Simulation summary

HSE06 gives GaSi2Se (P-3m1, trigonal) a computed band gap of 1.54 eV.
HSE06 gives As2SeS2 (P21/c, monoclinic) a computed band gap of 1.79 eV. In experiments on As2SeS2 (amorphous), the optical gap is 2.1 eV.